Calculated properties

| formula | space group | system | functional | remark | result |
|---|---|---|---|---|---|
| rock salt LuBi | - | (001) surface, t$_{film}$ = 6.1 Å | DFT-PBEsol | - | work function 4.13 eV |
| Au$_4$SnBi | R3 | Pb-for-Bi substitution, 1 out of 4 | DFT-PBE | - | density of states within about 0.4 eV of the Fermi level 0.345 states/eV per atom |
| Hf3CN2 | C2/c | F substituting for N (site 1 of 2), 1 in 12 | DFT-PBE | doubtful | substitution energy 0.45 eV |
| GeSiO4 | C2221 | (110) surface, 10.2 Å film | vdW-DF-cx | - | electron affinity 4.45 eV |
| ScGaO$_3$ | R3c | Hg-for-Ga substitution, 1 out of 8 | rSCAN | - | net spin moment of the cell 1 μB; largest spin moment on one atom 0.112 μB |
| Sc$_3$CoC$_4$ | Immm | (010) surface, t$_{film}$ = 10.7 Å | DFT-PBE | - | density of states within about 0.2 eV of the Fermi level 0.530 states/eV per atom |
| Ga2AlN3 | Pm | - | DFT-PBEsol | - | lattice constant a 5.457 Å; lattice constant b 3.153 Å; lattice constant c 7.721 Å; density 5.210 g/cm³; mean distance to the nearest neighbour 1.914 Å; β of the conventional cell 90.04 ° |
| anhydrite (CaSO4) | Cmcm | (100) surface, 7.0 Å film | DFT (r2SCAN) | - | ionization potential 7.81 eV |
| Ga$_4$AlAs$_5$ | Cm | - | DFT (LDA) | - | lattice constant a 13.21 Å; lattice constant b 3.986 Å; lattice constant c 9.755 Å |
| SnGeSi | C2/m | - | PW91 | doubtful: the gap is so narrow that the bands may be crossed or inverted | calculated smallest direct gap 0.143 eV |
| Cu3Zn2Pd | P-3m1 | - | MS2 | - | formation energy -0.17 eV per atom |
| Y$_4$O$_4$TeSe | Cmmm | - | MACE-MPA-0 (machine-learned potential) | doubtful: the cell and its end members may not have kept one structure | energy of mixing from Y2O2Te and Y2O2Se in the I4/mmm structure 6.128 meV/atom |